Simulation summary

PBEsol predicts that Ti2Zr2BiSb (Cmcm) (remark: doubtful: the cell and its end members may not have kept one structure) has an energy of mixing from TiZrBi and TiZrSb in the I4/mmm structure of 4.774 meV/atom.